Calculated properties

Compound, System, Method, Remark, Result
In-Ga-O in the amorphous phase (In:Ga at. ratio 1:2), "Ga atom (bonded to 4 O at 1.83 to 1.90 Å), melt-quench model no. 5, without defects", r2SCAN with semicore states, such values missed their lab check; a learned potential made the glass, ⁷¹Ga quadrupole coupling constant (C_Q) 10.8 MHz
amorphous In-Ga oxide (In:Ga = 1:5), "Ga atom (bonded to 4 O; to 5 O without the defect; 3.45 Å from the defect) at an O vacancy with two H 4.0 and 5.8 Å away (charge +2; as one H on metal and a hydroxyl; the missing O was bonded to 3 Ga; the metals nearest to the vacant site are Ga at 2.1 Å, Ga at 2.2 Å, Ga at 2.6 Å, Ga at 2.8 Å and Ga at 3.0 Å)", LAK on r2SCAN geometries, such values missed their lab check; a learned potential made the glass; includes a lasting rearrangement of the glass, ⁷¹Ga quadrupole coupling constant (C_Q) -19.7 MHz
"In-Ga-Zn oxide (amorphous, 1:4:1 metal atomic ratio)", "Ga atom (bonded to 4 O; 2.15 Å from the defect) at an O vacancy (charge +2; the missing O was bonded to 2 Ga and 1 Zn; nearest metals Ga at 2.2 Å, Zn at 2.5 Å, Ga at 2.9 Å, Ga at 3.0 Å and Ga at 3.2 Å)", LAK on r2SCAN geometries, such values missed their lab check; a learned potential made the glass; includes a lasting rearrangement of the glass, ⁷¹Ga quadrupole coupling constant (C_Q) 18.6 MHz
amorphous In-Ga-Zn oxide (In:Ga:Zn = 3:2:1), "Ga atom (bonded to 5 O; 3.80 Å from the defect) at an O vacancy with one H 2.9 Å away (charge -1; as H on metal; the missing O was bonded to 1 In, 1 Ga and 2 Zn; the metals nearest to the vacant site are Ga at 1.7 Å, In at 1.9 Å, Zn at 2.2 Å, Zn at 2.3 Å and In at 3.6 Å)", DFT-r2SCAN, "such values missed their lab check; a learned potential made the glass; it may ionize in a larger cell; metals trap two of the electrons, and in HSE06 such forms are almost never as stable as charge +1", ⁷¹Ga quadrupole coupling constant (C_Q) 10.6 MHz; quadrupole asymmetry parameter η 0.47
amorphous Ga2O3 (a-Ga2O3), "Ga atom (bonded to 4 O at 1.83 to 1.87 Å) (the lower in coupling of 2 such), melt-quench model no. 6, without defects", r2SCAN with semicore states, such values missed their lab check; a learned potential made the glass, ⁷¹Ga quadrupole coupling constant (C_Q) -15.1 MHz
"In-Ga-Zn oxide (amorphous, 2:3:1 metal atomic ratio)", "Ga atom (bonded to 4 O at 1.81 to 1.90 Å), melt-quench model no. 7, without defects", r2SCAN with semicore states, such values missed their lab check; a learned potential made the glass, ⁷¹Ga quadrupole coupling constant (C_Q) -22.8 MHz
low-density a-InGaZnO4 model with ρ = 5.24 g·cm⁻³, "Ga atom (neighbours O at 1.80, 1.80, 1.81 and 1.97 Å; nearest metal In at 3.00 Å; 2.84 Å from the defect) at an O vacancy (charge +2; the missing O was bonded to 1 In and 2 Ga; nearest metals Ga at 2.0 Å, In at 2.6 Å, Zn at 2.8 Å, Ga at 2.8 Å and Ga at 3.2 Å)", DFT-r2SCAN, such values missed their lab check; a learned potential made the glass; includes a lasting rearrangement of the glass, ⁷¹Ga quadrupole coupling constant (C_Q) 31.0 MHz; quadrupole asymmetry parameter η 0.18
In-Ga-O in the amorphous phase (In:Ga at. ratio 1:1), "Ga atom (bonded to 5 O; 3.74 Å from the defect) at an O vacancy with one H 3.2 Å away (charge -1; as H on metal; the missing O was bonded to 3 In and 1 Ga; the metals nearest to the vacant site are Ga at 1.7 Å, In at 1.8 Å, In at 2.5 Å, Ga at 3.6 Å and Ga at 3.7 Å)", HSE06 on r2SCAN geometries, "such values missed their lab check; a learned potential made the glass; metals trap two of the electrons, and in HSE06 such forms are almost never as stable as charge +1", ⁷¹Ga quadrupole coupling constant (C_Q) 13.2 MHz
"In-Ga-Zn oxide (amorphous, 2:1:1 metal atomic ratio)", "Ga atom (bonded to 5 O; 3.87 Å from the defect) at interstitial H (charge -1; as a hydroxyl; nearest metals Zn at 2.4 Å, Zn at 2.4 Å, Ga at 2.8 Å, In at 2.9 Å and Ga at 3.0 Å)", HSE06 on r2SCAN geometries, "such values missed their lab check; a learned potential made the glass; it may ionize in a larger cell; metals trap two of the electrons, and in HSE06 such forms are almost never as stable as charge +1", ⁷¹Ga quadrupole coupling constant (C_Q) 22.8 MHz
"In-Ga-Zn oxide (amorphous, 10:1:1 metal atomic ratio)", "Ga atom (neighbours O at 1.80, 1.83 and 1.87 Å; H at 1.64 Å; nearest metal Zn at 3.12 Å; 1.64 Å from the defect) at an O vacancy holding one H (charge +1; as H on metal; the missing O was bonded to 3 In and 1 Ga; nearest metals Ga at 1.9 Å, In at 2.3 Å, In at 2.5 Å, In at 2.8 Å and In at 3.5 Å)", HSE06 on r2SCAN geometries, such values missed their lab check; a learned potential made the glass, ⁷¹Ga quadrupole coupling constant (C_Q) -9.0 MHz; quadrupole asymmetry parameter η 0.47
Ga-Zn-O in the amorphous phase (Ga:Zn at. ratio 2:1), "Ga atom (bonded to 4 O at 1.83 to 1.91 Å), melt-quench model no. 3, without defects", r2SCAN with semicore states, "such values missed their lab check; a learned potential made the glass; the sign means little, as η is near 1", ⁷¹Ga quadrupole coupling constant (C_Q) -16.1 MHz
"In-Ga-Zn oxide (amorphous, 1:2:1 metal atomic ratio)", "Ga atom (bonded to 4 O; 3.49 Å from the defect) at an O vacancy holding one H (charge -1; as H on metal; the missing O was bonded to 1 In, 1 Ga and 1 Zn; nearest metals Ga at 1.8 Å, Zn at 2.1 Å, In at 2.6 Å, Zn at 3.0 Å and Ga at 3.2 Å)", HSE06 on r2SCAN geometries, "such values missed their lab check; a learned potential made the glass; it may ionize in a larger cell; metals trap two of the electrons, and in HSE06 such forms are almost never as stable as charge +1", ⁷¹Ga quadrupole coupling constant (C_Q) 23.0 MHz
Ga-Zn-O in the amorphous phase (Ga:Zn at. ratio 1:1), "Ga atom (bonded to 4 O; 1.98 Å from the defect) at an O vacancy (charge 0; the missing O was bonded to 2 Ga and 1 Zn; nearest metals Ga at 1.4 Å, Zn at 1.8 Å, Ga at 2.0 Å, Zn at 3.1 Å and Zn at 3.2 Å)", DFT-r2SCAN, such values missed their lab check; a learned potential made the glass, ⁷¹Ga quadrupole coupling constant (C_Q) 29.4 MHz; quadrupole asymmetry parameter η 0.62
"In-Ga-Zn oxide (amorphous, 1:1:2 metal atomic ratio)", "Ga atom (neighbours O at 1.83, 1.84 and 1.85 Å; H at 1.63 Å; nearest metal Ga at 3.07 Å; 1.63 Å from the defect) at an O vacancy holding one H (charge +1; as H on metal; the missing O was bonded to 1 In, 1 Ga and 2 Zn; nearest metals Ga at 1.8 Å, Zn at 2.2 Å, In at 2.5 Å, Zn at 2.9 Å and Ga at 3.2 Å)", HSE06 on r2SCAN geometries, such values missed their lab check; a learned potential made the glass, ⁷¹Ga quadrupole coupling constant (C_Q) 11.3 MHz; quadrupole asymmetry parameter η 0.83
Ga-Zn-O in the amorphous phase (Ga:Zn at. ratio 5:1), "Ga atom (bonded to 4 O; 2.85 Å from the defect) at an O vacancy (charge +2; the missing O was bonded to 3 Ga; nearest metals Ga at 2.6 Å, Ga at 2.7 Å, Ga at 2.8 Å, Ga at 3.0 Å and Ga at 3.4 Å)", HSE06 on r2SCAN geometries, "such values missed their lab check; a learned potential made the glass; the sign means little, as η is near 1", ⁷¹Ga quadrupole coupling constant (C_Q) 21.7 MHz
In-Ga-O in the amorphous phase (In:Ga at. ratio 3:1), "Ga atom (bonded to 6 O; 2.60 Å from the defect) at interstitial H (charge +1; as a hydroxyl; nearest metals In at 2.6 Å, Ga at 2.6 Å, Ga at 2.7 Å, In at 2.9 Å and In at 2.9 Å)", LAK on r2SCAN geometries, such values missed their lab check; a learned potential made the glass, ⁷¹Ga quadrupole coupling constant (C_Q) 14.8 MHz
amorphous In-Ga-Zn oxide (In:Ga:Zn = 2:1:2), "Ga atom (bonded to 4 O; to 5 O without the defect; 2.32 Å from the defect) at an O vacancy holding one H (charge +1; as H on metal; the missing O was bonded to 1 Ga and 3 Zn; nearest metals Zn at 2.0 Å, Zn at 2.2 Å, Ga at 2.3 Å, Zn at 2.7 Å and Zn at 3.3 Å)", HSE06 on r2SCAN geometries, such values missed their lab check; a learned potential made the glass, ⁷¹Ga quadrupole coupling constant (C_Q) 36.2 MHz
"In-Ga-Zn oxide (amorphous, 5:1:3 metal atomic ratio)", "Ga atom (bonded to 4 O; 3.74 Å from the defect) at an O vacancy (charge 0; the missing O was bonded to 4 In; nearest metals In at 1.8 Å, In at 1.9 Å, In at 1.9 Å, In at 3.6 Å and In at 3.7 Å)", DFT-r2SCAN, such values missed their lab check; a learned potential made the glass, ⁷¹Ga quadrupole coupling constant (C_Q) -15.6 MHz; quadrupole asymmetry parameter η 0.64
In-Ga-O in the amorphous phase (In:Ga at. ratio 2:1), "Ga atom (bonded to 5 O at 1.87 to 2.07 Å), melt-quench model no. 4, without defects", LAK on r2SCAN geometries, such values missed their lab check; a learned potential made the glass, ⁷¹Ga quadrupole coupling constant (C_Q) 29.9 MHz
"In-Ga-Zn oxide (amorphous, 3:1:1 metal atomic ratio)", "Ga atom (neighbours O at 1.86, 1.88, 1.95, 1.97 and 2.12 Å; nearest metal In at 2.97 Å; 2.2 Å from the defect) at an O vacancy (charge +2; the missing O was bonded to 1 In and 2 Ga; nearest metals Ga at 2.1 Å, Ga at 2.2 Å, In at 2.8 Å, In at 3.4 Å and In at 3.5 Å)", DFT-r2SCAN, such values missed their lab check; a learned potential made the glass, ⁷¹Ga quadrupole coupling constant (C_Q) 20.5 MHz; quadrupole asymmetry parameter η 0.51